Al(100) [Fm-3m] grown on FeAl3Si2(001) [Pbcn] / r2SCAN+rVV10 / work of separation: 2.09 J/m² / shortest distance across: 2.44 Å / contact potential: -0.316 eV
SrIn2O4(001) [Pnma] grown on BiVO4(110) [C2/c] / r2SCAN+rVV10 / work of separation: 0.971 J/m² / shortest distance across: 2.13 Å / interface dipole: 0.287 eV
RbLaS2(10-14) [R-3m] grown on BeO2H2(011) [P212121] / r2SCAN+rVV10 / work of separation: 0.613 J/m² / shortest distance across: 2.19 Å / interface dipole: -0.133 eV
P63/mmc Re(10-10) on Cmcm DyCl3(010) / r2SCAN+rVV10 (remark: this method failed a lab check: work of separation) / work of separation: 0.408 J/m²